PdZnAl4 intermetallic (R-3m), (11-20)-oriented surface, 4.2 Å film by r2SCAN -> work function 4.49 eV
copper sulfide (CuS) (Cmcm), (001)-oriented surface, 13.2 Å film by LDA -> work function 4.00 eV
NiCo2SiGe (P-6m2), (11-20)-oriented surface, 3.8 Å film by PBE -> work function 4.58 eV
CdAl2 (Immm), (100) surface, 7.2 Å film by PBEsol -> work function 4.04 eV
TiMo, (001) film, about 10 Å thick ({211} on the underlying cubic axes), with Nb for the outermost Ti by PBE -> work function 3.70 eV
niobium vanadium carbide (Nb3VC2) (P3m1), (11-20)-oriented surface, 6.2 Å film by r2SCAN -> work function 3.28 eV
YNi2B2C (I4/mmm), (100)-oriented surface, 5.3 Å film by LDA -> work function 4.32 eV
TaInPI (P3m1), atomically thin sheet, 3 layers by LDA (remark: doubtful) -> work function 3.51 eV